Calculated properties

## hydroxylated monoclinic HfO2(-111), with 2.3 terminal OH and 2.3 bridging OH per nm², C atom (bonded to 2 H, C and Ru, and to Hf of the surface) of intact adsorbed (2,4-dimethylpentadienyl)(ethylcyclopentadienyl)ruthenium, coverage 0.76 per nm²
HSE06 ΔSCF on r²SCAN+rVV10 geometries results
remark: its lab check passed, but had no case like this
C 1s XPS peak position on a binding-energy scale zeroed at the adsorbate-free surface's vacuum level and calibrated with one measured line: 288.94 eV

## gaseous pentamethylcyclopentadiene (C5Me5H), C atom (bonded to 3 H and C; C-C 1.49 Å; the lower in binding energy of 2 such; one of 2 alike), isolated molecule
RPBE ΔSCF on r²SCAN+rVV10 geometries results
C 1s photoelectron peak position on a vacuum-referenced binding-energy scale calibrated with one experimental line: 290.27 eV
shift in C 1s core ionisation energy relative to carbon attached to 4 H in CH4 gas: -0.57 eV

## (0001) surface of ruthenium with every fcc hollow occupied by one hydrogen atom, C atom (in C9H24NO3Si, which has no bond to the surface; bonded to 2 H and 2 C) of reacted (3-aminopropyl)triethoxysilane (turned into C9H24NO3Si (with H from the slab, with no bond to the surface)), adsorption density 0.63 nm⁻²
RPBE ΔSCF on r²SCAN+rVV10 geometries results
remark: its lab check passed, but had no case like this; other products may be lower; the hole is probably overscreened in this small cell
binding energy Eb of the carbon 1s level with respect to the Fermi energy after calibration to one experimental line: 286.20 eV

## (0001) face of beta-Si3N4 bearing 6.0 NH2 and 6.0 NH species per square nanometre, C atom (in C4H10AlO; bonded to H, O and 2 C) of the adsorbed product of the step N-H* + AlMe2(OiPr) → N-AlMe(OiPr)* + CH4, adsorption density 0.67 nm⁻²
r²SCAN ΔSCF on r²SCAN+rVV10 geometries results
remark: its lab check passed, but had no case like this; the product may have lower forms
C 1s XPS peak position on a binding-energy scale zeroed at the adsorbate-free surface's vacuum level and calibrated with one measured line: 290.22 eV

## gaseous butane, C atom (bonded to 2 H and 2 C; one of 2 alike), isolated-molecule calculation
HSE06 ΔSCF on r²SCAN+rVV10 geometries results
C 1s photoelectron peak position on a vacuum-referenced binding-energy scale calibrated with one experimental line: 290.51 eV
shift in C 1s core ionisation energy relative to carbon attached to 4 H in CH4 gas: -0.33 eV

## clean CoSi2(111) surface with Si–Co–Si trilayer termination, C atom (in CF; bonded to F, and to 2 Si and 2 Co of the surface) of reacted CF2 (split into CF (on Co and Si) and F (on Si)), adsorption density 0.91 nm⁻²
r²SCAN ΔSCF on r²SCAN+rVV10 geometries results
remark: its lab check passed, but had no case like this; other products may be lower
binding energy Eb of the carbon 1s level with respect to the Fermi energy after calibration to one experimental line: 284.62 eV

## bare TiN(100), C atom (bonded to H, C and N, and to Ti of the surface; one of 2 alike) of intact adsorbed pyridine, coverage 0.86 per nm²
PBEsol ΔSCF on r²SCAN+rVV10 geometries results
remark: its lab check passed, but had no case like this
binding energy Eb of the carbon 1s level with respect to the Fermi energy after calibration to one experimental line: 285.03 eV

## OH-terminated m-ZrO2(-111) (4.5 bridging OH nm⁻²), C atom (in C6H17N2OZr; bonded to 2 H, N and C; one of 2 alike) of the adsorbed product of the step O-Zr(NEtMe)3* + H2O → O-Zr(NEtMe)2(OH)* + HNEtMe (earlier: Zr(NEtMe)4 binds at O-H and loses NEtMe as HNEtMe), adsorption density 0.75 nm⁻²
PBEsol ΔSCF on r²SCAN+rVV10 geometries results
remark: its lab check passed, but had no case like this; the product may have lower forms
C 1s XPS peak position on a binding-energy scale zeroed at the adsorbate-free surface's vacuum level and calibrated with one measured line: 290.52 eV

## gaseous tetrakis(ethylmethylamido)zirconium (Zr(NEtMe)4), C atom (bonded to 2 H, N and C; one of 4 alike), isolated molecule
RPBE ΔSCF on r²SCAN+rVV10 geometries results
remark: its lab check passed, but lacked some of these elements
C 1s photoelectron peak position on a vacuum-referenced binding-energy scale calibrated with one experimental line: 290.70 eV
shift in C 1s core ionisation energy relative to carbon attached to 4 H in CH4 gas: -0.14 eV

## clean Rh(111) surface, C atom (bonded to 3 H and C; one of 2 alike) of intact adsorbed Ru(EtCp)2, adsorption density 1.01 nm⁻²
r²SCAN ΔSCF on r²SCAN+rVV10 geometries results
remark: its lab check passed, but had no case like this; partly dissociated, with a bond stretched by over 18%
binding energy Eb of the carbon 1s level with respect to the Fermi energy after calibration to one experimental line: 284.36 eV

## amorphous SiO2 surface with Si-CH3 species at an areal density of 4.1 nm⁻², C atom (in C4F5; bonded to 3 C) of reacted hexafluorobutadiene (split into C5H3F5 (with CH3 from the slab, with no bond to the surface) and F (on Si)), adsorption density 0.69 nm⁻²
PBEsol ΔSCF on r²SCAN+rVV10 geometries results
remark: its lab check passed, but had no case like this; one small patch, and a learned potential made the glass; other products may be lower
C 1s XPS peak position on a binding-energy scale zeroed at the adsorbate-free surface's vacuum level and calibrated with one measured line: 291.46 eV

## hydroxylated α-Al2O3(0001), with 15.3 bridging OH per nm², C atom (in C6H6N; bonded to N and 2 C) of the adsorbed product of the step OH* + aniline → NHPh* + H2O, coverage 0.73 per nm²
r²SCAN ΔSCF on r²SCAN+rVV10 geometries results
remark: the product may have lower forms
C 1s XPS peak position on a binding-energy scale zeroed at the adsorbate-free surface's vacuum level and calibrated with one measured line: 289.61 eV